DFT results

Compound	System	Theory	Remark	Bond length O-C [Å]	Height above the adsorbate-free surface's top heavy atom [Å]
non-crystalline InGaZnO₄ carrying 6.9 OH per nm² of surface	O atom (in a molecule with no bond to the surface; bonded to C; one of 6 alike) of intact adsorbed W(CO)6, θ = 0.86 nm⁻²	r2SCAN+rVV10	one small patch, and a learned potential made the glass; the surface is metastable, as it has a lower form	1.14	1.9